Computed values

GGA-PBEsol run on beta-K2SO4-type Ba2SiO4, Si-site Ga (Ga_Si), sublattice concentration 1/4 finished: substitution energy = 6.13 eV
WC run on ilmenite-type SnCaO3, Ca-site Cu (Cu_Ca), sublattice concentration 1/8 (remark: doubtful: it includes the strain energy of another functional's geometry) finished: substitution energy = 6.85 eV
GGA-PBEsol run on Ca3Ni7B2 in C2/m, Co substituting for Ni (12-fold site), 1 in 21 finished: substitution energy = 0.43 eV
r²SCAN+SOC run on PdCaBN in P4/nmm, Ca-site Sr (Sr_Ca), sublattice concentration 1/16 (remark: doubtful: it includes the strain energy of another functional's geometry) finished: substitution energy = 0.30 eV
rev-vdW-DF2 run on SnPt2Ca2 in C2/m, Sn-site In (In_Sn), sublattice concentration 1/6 (remark: doubtful: it includes the strain energy of another functional's geometry) finished: substitution energy = 0.00 eV
r²SCAN+SOC run on Ru4VSc3 in P4/mmm, Sc-site Hf (Hf_Sc) (14-fold site), sublattice concentration 1/12 (remark: doubtful: it includes the strain energy of another functional's geometry) finished: substitution energy = -0.59 eV
r²SCAN+rVV10 run on Zn2PbCs2S4 in C2/m, S-site Sb (Sb_S) (3-fold site), sublattice concentration 1/12 (remark: doubtful: it includes the strain energy of another functional's geometry) finished: substitution energy = 2.81 eV
r²SCAN run on SnRhS in P-1, S-site Te (Te_S), sublattice concentration 1/12 finished: substitution energy = 0.84 eV
r²SCAN run on GaIn3ScN5 in R3m, In-site Sn (Sn_In) (site 1 of 3), sublattice concentration 1/9 finished: substitution energy = 0.67 eV
r²SCAN run on In2Al4As3Sb3 in P1, S substituting for As (next to 3 Al and 1 In), 1 in 6 finished: substitution energy = 0.43 eV
HSE run on BaN6 in P21/m, Sr substituting for Ba, 1 in 4 (remark: doubtful: it includes the strain energy of another functional's geometry) finished: substitution energy = 0.28 eV
MACE-MPA-0 (machine-learned potential) run on tetragonal rutile SnO2, O-site Br (Br_O), sublattice concentration 1/16 finished: substitution energy = 4.24 eV
GGA-PBEsol run on ordered HgS0.25Te0.75 in R3m, Hg-site Cd (Cd_Hg) (site 4 of 4), sublattice concentration 1/16 finished: substitution energy = -0.56 eV
MACE-MPA-0 (machine-learned potential) run on Nb3Ta2HfC6 in P3m1, C-site P (P_C) (site 5 of 6), sublattice concentration 1/24 finished: substitution energy = 0.85 eV
r²SCAN run on 6R-TaSe2 in R3m, Si substituting for Se (site 3 of 4), 1 in 16 (remark: doubtful: it includes the strain energy of another functional's geometry) finished: substitution energy = 2.63 eV
r²SCAN+D3(BJ) run on ICl in Cm, Cl-site S (S_Cl) (2-fold site), sublattice concentration 1/16 finished: substitution energy = 1.37 eV